Formula & Space group & Functional & Specific heat at constant volume at 298 K [kJ/(kg K)] \\
\hline
FeScF$_{6}$ & R$\bar{3}$, rhombohedral & r²SCAN+U & 0.773 \\
MnScInF$_{6}$ & P312, trigonal & r²SCAN+U & 0.600 \\
MgIn$_{2}$SnO$_{6}$ & R3, rhombohedral & r2SCAN & 0.410 \\
ReNCl$_{4}$ & I4, tetragonal & r²SCAN+rVV10 & 0.376 \\
NaTlO$_{2}$ & R$\bar{3}$m, rhombohedral & r2SCAN & 0.336 \\
PbCdOCl2 & P21/c & r2SCAN & 0.283 \\
PdSeO$_{3}$ & C2/m, monoclinic & r²SCAN+rVV10 & 0.403 \\
NH4I & P4/nmm & r²SCAN+rVV10 & 0.485 \\
CuNb(PO$_{4}$)$_{2}$ & P2$_{1}$/m, monoclinic & r2SCAN & 0.571 \\
rhabdophane-type YPO$_{4}$ & - & r2SCAN & 0.542 \\
BeP2 & P41212 & r2SCAN & 0.774 \\
Rb3BAs2 & C2/c & r²SCAN+rVV10 & 0.329 \\
CdGaSbSe & R3m & r²SCAN+rVV10 & 0.249 \\
Cd$_{4}$SeS$_{3}$ & Pmn2$_{1}$, orthorhombic & r²SCAN+rVV10 & 0.299 \\
BaGdCuSe$_{3}$ & Cmcm, orthorhombic & r²SCAN+rVV10 & 0.244 \\
BaYAgTe$_{3}$ & Cmcm, orthorhombic & r²SCAN+rVV10 & 0.204 \\
Ba2WS5 & I4mm & r²SCAN+rVV10 & 0.297 \\
SrLa$_{2}$O$_{4}$ & Pnma, orthorhombic & r2SCAN & 0.358 \\
PtGeTe & P2$_{1}$3, cubic & r2SCAN & 0.180 \\
NaCrSe$_{2}$ & R$\bar{3}$m, rhombohedral & r2SCAN & 0.404 \\
chalcopyrite InGaP$_{2}$ & I$\bar{4}$2d, tetragonal & r2SCAN & 0.359 \\
YFeO$_{4}$ & I4$_{1}$/amd, tetragonal & r²SCAN+U & 0.552 \\
half-Heusler YNiBi & F$\bar{4}$3m, cubic & r2SCAN & 0.202 \\
Ba$_{5}$CaTe$_{6}$ & C2/m, monoclinic & r²SCAN+rVV10 & 0.197 \\
HgCd(SCN)$_{4}$ & I$\bar{4}$, tetragonal & r2SCAN & 0.483 \\
GaAlN$_{2}$ & P3m1, trigonal & r2SCAN & 0.519 \\
KGa(SeO4)2 & C2/m & r2SCAN & 0.555 \\
C$_{12}$H$_{14}$CuN$_{4}$O$_{5}$ & C2, monoclinic & r²SCAN+rVV10 & 1.01 \\
NaDyS$_{2}$ & R$\bar{3}$m, rhombohedral & r2SCAN & 0.373 \\
CaMn$_{3}$Cl$_{8}$ & R$\bar{3}$m, rhombohedral & r²SCAN+U+rVV10 & 0.576 \\
CsSmO2 & P63/mmc & r2SCAN & 0.283 \\
SrGeV$_{2}$O$_{8}$ & C2/c, monoclinic & r2SCAN & 0.553 \\